Computed values

compound & space group & case & theory & remark & result \\
\hline
1T-PtSe2 & P-3m1 & - & GGA-PBE & - & D(E) averaged from about 0.2 eV below to about 0.2 eV above EF 0.245 states/eV per atom \\
YMg3Si2 & P6/mmm & at 1.5 GPa & r²SCAN & - & D(E) averaged from about 0.2 eV below to about 0.2 eV above EF 0.416 states/eV per atom \\
TaBiBa2O6 & P4/mmm, tetragonal & - & revPBE & - & D(E) averaged from about 0.2 eV below to about 0.2 eV above EF 0.092 states/eV per atom \\
Ru2BiRbO6 & P4/mmm, tetragonal & - & r²SCAN+rVV10 & - & D(E) averaged from about 0.2 eV below to about 0.2 eV above EF 0.418 states/eV per atom \\
PbSi3C2Ge2 & Cmm2, orthorhombic & - & LAK & - & D(E) averaged from about 0.2 eV below to about 0.2 eV above EF 0.255 states/eV per atom \\
tungsten diphosphide & C2/m, monoclinic & uniaxial strain ∥ [100]: -0.75% & GGA-PBEsol & - & D(E) averaged from about 0.2 eV below to about 0.2 eV above EF 0.268 states/eV per atom; E_strain 1.057 meV/atom; σ (uniaxial, tension positive) -3.076 GPa \\
In3Lu & Pm-3m, cubic & in the unit cell of LaIn3 & r²SCAN & doubtful & D(E) averaged from about 0.2 eV below to about 0.2 eV above EF 0.398 states/eV per atom; mean magnitude of the group velocity on the Fermi surface 8.175 10⁵ m/s \\
Hg2MgPAs & P3m1, trigonal & - & GGA-PBEsol & - & D(E) averaged from about 0.2 eV below to about 0.2 eV above EF 0.254 states/eV per atom; Voigt–Reuss–Hill shear modulus 14.78 GPa; polycrystalline Young's modulus (Hill) 41.03 GPa; C11 84.46 GPa; C12 65.80 GPa; C13 42.35 GPa \\
full-Heusler AlCo2Cr & - & - & DFT-LDA & - & D(E) averaged from about 0.2 eV below to about 0.2 eV above EF 1.061 states/eV per atom; mean magnitude of the group velocity on the Fermi surface 1.216 10⁵ m/s; spin polarisation near the Fermi level 95.44 %; highest spin magnetic moment among all atomic sites 1.385 Bohr magnetons \\
ordered Hf0.5Zr0.5Cl3 & P312, trigonal & external pressure of 4.5 GPa & DFT-LDA & - & D(E) averaged from about 0.2 eV below to about 0.2 eV above EF 0.609 states/eV per atom \\
TiNdO2S & P4/mmm, tetragonal & - & GGA-PBE & - & D(E) averaged from about 0.2 eV below to about 0.2 eV above EF 0.925 states/eV per atom; spin polarisation near the Fermi level 72.99 %; highest spin magnetic moment among all atomic sites 3.234 Bohr magnetons \\
ordered Ta0.5Nb0.5Co3 & P-6m2, hexagonal & - & GGA-PBEsol & - & D(E) averaged from about 0.2 eV below to about 0.2 eV above EF 0.946 states/eV per atom \\
InTaZrC & P-6m2, hexagonal & - & LAK & - & D(E) averaged from about 0.2 eV below to about 0.2 eV above EF 0.353 states/eV per atom \\
Ga5CdP4 & R3m, rhombohedral & - & DFT-LDA & - & D(E) averaged from about 0.2 eV below to about 0.2 eV above EF 0.252 states/eV per atom \\
Ge2In2STe4 & Cm, monoclinic & - & DFT-LDA & - & D(E) averaged from about 0.2 eV below to about 0.2 eV above EF 0.130 states/eV per atom \\
rutile-type ruthenium oxide & - & - & AM05 & - & D(E) averaged from about 0.2 eV below to about 0.2 eV above EF 0.581 states/eV per atom \\